Compound  Space group  Method  Onset of direct absorption at 1 per μm [eV]  Computed onset above band gap [eV]  Onset of direct absorption at 10 per μm [eV]  Direct absorption at 589 nm [per μm]  Efficiency of an ideal solar cell 0.5 μm thick by direct absorption [%]
ZnTiWO₆  P-31c, no. 163  r²SCAN shifted to the HSE06 gap  4.45  0.35  4.58  0.00  0.0